Calculated properties

Q: What does r2SCAN+rVV10 give for hydrogen at an interstitial site in CdTe?
A: The hydrogen Bader net charge at a total defect charge of +1 is -0.23 e and the hydrogen Bader net charge at a total defect charge of -1 is -0.45 e.

Task: estimate the r²SCAN result for hydrogen at an interstitial site in luzonite Ga3AlAs4 in P-43m (an ordered alloy).
Answer: hydrogen Bader net charge at a total defect charge of +1 -0.31 e and hydrogen Bader net charge at a total defect charge of -1 -0.74 e